Calculated properties

Q: What does DFT (r2SCAN) give for PtSi (No. 62) (isostructural with MnP, axes chosen so that b < a < c, pulled parallel to [001], only the axial stress nonzero) (remark: in r2SCAN the structure is unstable, or nearly so, even before it's strained)?
A: The shortest Pt-Pt distance (among the unstrained crystal's neighbours, at the highest stress) is 2.79 Å, the longest Pt-Pt distance (among the unstrained crystal's neighbours, at the highest stress) is 3.21 Å, the shortest Pt-Si distance (among the unstrained crystal's neighbours, at the highest stress) is 2.45 Å, the longest Pt-Si distance (among the unstrained crystal's neighbours, at the highest stress) is 2.71 Å, the shortest Si-Si distance (among the unstrained crystal's neighbours, at the highest stress) is 2.88 Å and the longest Si-Si distance (among the unstrained crystal's neighbours, at the highest stress) is 2.88 Å.